Simulation summary

freestanding (100)-oriented ZrO2 thin film 6 cation layers thick, cut from the ferroelectric orthorhombic Pca2_1 phase, polar axis c, 2×1 cell, bare
functional: HSE06 on r2SCAN+rVV10 geometries
remark: not checked against measurements; the k-mesh can miss a band edge
electron affinity (from the bulk band edge, mean of both faces): 3.02 eV

a free-standing (010) film of 6 cation layers cut from monoclinic (P21/c) HfO2, with 2 × (O replaced by 2 F) on each face per 26 Å² cell
functional: HSE06 on r2SCAN+rVV10 geometries
remark: not checked against measurements; the k-mesh can miss a band edge
electron affinity (from the bulk band edge, mean of both faces): 4.28 eV

freestanding (111)-oriented Hf0.5Zr0.5O2 thin film 5 cation layers thick, cut from the ferroelectric orthorhombic Pca2_1 phase, polar axis c, Hf and Zr in alternate planes, with 1 NH3 taken up on each face per 45 Å² cell
functional: r2SCAN+rVV10
remark: not checked against measurements; sensitive to the arrangement of H; the k-mesh can miss a band edge
electron affinity (from the bulk band edge, polarization's positive face): 0.75 eV
electron affinity (from the bulk band edge, polarization's negative face): 2.29 eV

free-standing slab model of the anatase (I41/amd) TiO2 (100) surface containing 8 cation layers, 2×1 cell, with 7 HF taken up on each face per 72 Å² cell
functional: one-shot HSE06 on r2SCAN+rVV10 orbitals and geometries
remark: not checked against measurements; some molecules are loosely bound and turn easily; sensitive to the arrangement of H; one-shot gaps come out too wide in this compound; the k-mesh can miss a band edge
electron affinity (from the bulk band edge, mean of both faces): 5.11 eV